First-principles data

When ordered Al2Sn0.5Si0.5S [I-4, No. 82] is calculated with GGA-PBEsol, the ΔE_f is -0.30 eV/atom.
We ran LDA on TiY3N4 (titanium yttrium nitride) [Pm, No. 6] and found that its ΔE_f is -1.93 eV/atom.